We ran r2SCAN on B on the N site (BN) (site 2 of 2) in Ti4AlN3 MAX phase (x_B = 16.7%) and found that its lattice constant a is 3.009 Å, its lattice constant c is 23.60 Å, its mean distance from the doped site to its 6 nearest neighbours is 2.172 Å and its change in volume per atom is 2.769 %.

We ran r2SCAN+D3(BJ) on Sr2CoO2Br2 [I4/mmm, No. 139] and found that its density of states within about 0.4 eV of the Fermi level is 0.098 states/eV per atom, its spin polarisation near the Fermi level is -42.52 % and its largest spin moment on one atom is 2.417 μB.

When a (0001) film of Ru2Co5 (about 14 Å thick ({111} on the underlying cubic axes), with Cu for the outermost Ru) is calculated with HISS, the density of states within about 0.2 eV of the Fermi level is 0.208 states/eV per atom, the spin polarisation near the Fermi level is 7.53 % and the largest spin moment on one atom is 2.272 μB.

We ran r2SCAN on the Mn3Ga4 (10-11) surface [R-3m, No. 166] (t_film = 10.6 Å) and found that its mean distance to the nearest neighbour is 2.521 Å, its distance between the film's outermost nuclei is 10.27 Å and its shortest distance between two atoms is 2.499 Å.

When Nb on the Ti site (NbTi) (site 1 of 2) in Ti3GeO8 [P-4m2, No. 115] (sublattice concentration 1/12) is calculated with r2SCAN, the lattice constant a is 3.753 Å, the lattice constant c is 9.646 Å, the mean distance from the doped site to its 6 nearest neighbours is 1.974 Å and the change in volume per atom is 0.992 %.

When B on the C site (BC) in Hf4GeC2P [P-6m2, No. 187] (sublattice concentration 1/8) is calculated with HSE06, the substitution energy is 0.81 eV.

When the ZrInSn2 (110) surface [P4/mmm, No. 123] (t_film = 5.5 Å) is calculated with mBEEF (remark: doubtful: it includes the strain energy of another functional's geometry), the surface energy is 0.68 J/m².

We ran LDA on N on the O site (NO) (3-fold site) in LuBiO4 [C2/c, No. 15] (sublattice concentration 1/16) (remark: doubtful: it includes the strain energy of another functional's geometry) and found that its substitution energy is 5.07 eV.

We ran r2SCAN+rVV10 on Nb substituting for W (next to 6 Te) in WMoSeTe3 [P-6m2] (1 in 6) and found that its theoretical gap between filled and empty levels is 0.000 eV.

When the Mg6PtGa2 (10-10) surface [P-62m, No. 189] (t_film = 6.7 Å) is calculated with PET-OMat-S (machine-learned potential), the surface energy is 0.77 J/m².

When Mo on the Ga site (MoGa) in SC16 GaAs (sublattice concentration 1/16) is calculated with PBEsol (remark: doubtful), the substitution energy is 2.13 eV.

We ran rev-vdW-DF2 on Ca2Mg3Ga [R-3m, No. 166] (remark: doubtful: it includes the strain energy of another functional's geometry) and found that its formation energy is -0.22 eV per atom.

When a neutral In vacancy (site 1 of 4) in In9Sn2Bi [P4/mmm] (24-atom cell, from the pure elements) is calculated with r2SCAN+D3(BJ)-ATM, the formation energy is 0.33 eV.

When YSc5Ga6O18 [P3, No. 143] is calculated with HSE06, the theoretical band gap is 4.92 eV.

We ran MACE-MPA-0 (machine-learned potential) on ZrTaNb9 [Cm, No. 8] and found that its volume is 18.7 Å³ per atom.

When Li substituting for W in tetragonal WO3 [P4/ncc] (1 in 8) is calculated with PBEsol (remark: doubtful: the moment doesn't fit the electron count, so bands are partly filled on this k-mesh), the net spin moment of the cell is 2.532 μB and the largest spin moment on one atom is 0.587 μB.

We ran r2SCAN on a (110) slab of LaPtAs (around 7 Å in thickness, indices relative to the ordered structure's axes, outermost La exchanged for Eu) and found that its net magnetic moment is 0.92 μB per atom.

When a neutral S vacancy (VS) (site 2 of 2) in Pb7S4Se3 [C2/m, No. 12] (supercell of 42 atoms) is calculated with HSE06, the theoretical widest gap near the Fermi level is 0.475 eV and the theoretical gap between filled and empty levels is 0.475 eV.

We ran PBEsol on Rh substituting for Co in MnCo2Al [Fm-3m] (1 in 16) and found that its density of states within about 0.4 eV of the Fermi level is 0.688 states/eV per atom, its spin polarisation near the Fermi level is 68.51 %, its net spin moment of the cell is 32.09 μB and its largest spin moment on one atom is 2.645 μB.

We ran BEEF-vdW on the Sc2ZrIn (100) surface [I4/mmm, No. 139] (t_film = 10.9 Å) and found that its surface energy is 1.40 J/m².

We ran r2SCAN on Nb5Pd4As4 [I4/m, No. 87] and found that its density of states within about 0.4 eV of the Fermi level is 0.459 states/eV per atom.

When Ag on the Mg site (AgMg) in Ca2MgZn4Ge3 [P-4m2, No. 115] (sublattice concentration 1/4) is calculated with r2SCAN, the substitution energy is 0.22 eV.

We ran HSE06 on the ZrAl2Si (100) surface [I4/mmm, No. 139] (t_film = 3.8 Å) and found that its theoretical band gap is 0.00 eV.

When La2MnZnN [P4/mmm] is calculated with SOGGA11, the density of states within about 0.4 eV of the Fermi level is 0.755 states/eV per atom and the largest spin moment on one atom is 2.714 μB.

When the (100) surface of MnCo3 [I4/mmm] (8.6 Å film) is calculated with HSE06 (remark: doubtful), the work function is 3.96 eV.

When In3TeSeS2 [P-1, No. 2] is calculated with mBEEF (remark: doubtful: it includes the strain energy of another functional's geometry), the energy of mixing from In3Se2S2 and In3Te2S2 in the C2/m structure is 5.127 meV/atom.

When the UFe2CSi (100) surface [Cmcm, No. 63] (t_film = 3.7 Å) is calculated with PBEsol, the surface energy is 2.52 J/m².

When the BaAgSbSe3 (010) surface [P2_1/m, No. 11] (t_film = 10.6 Å) is calculated with HLE17, the theoretical smallest direct gap is 1.279 eV.

We ran r2SCAN on neutral O in an interstitial position (O_i) in Ti5Te [Cmmm, No. 65] (Ti-rich environment, 36 atoms per supercell) and found that its formation energy is -5.47 eV.

We ran AM05 on Cu substituting for Mg in SrCa2MgAu4 [R-3m] (1 in 4) and found that its density of states within about 0.4 eV of the Fermi level is 0.480 states/eV per atom.

When a neutral C interstitial in NdFe4P12 [Im-3] (34-atom cell, from the pure elements) is calculated with SevenNet-l3i5 (machine-learned potential), the formation energy is 2.85 eV.

We ran r2SCAN+D3(BJ) on the Hg2ZnTe3 (100) surface [I-4m2, No. 119] (t_film = 9.0 Å) and found that its surface energy is 0.30 J/m².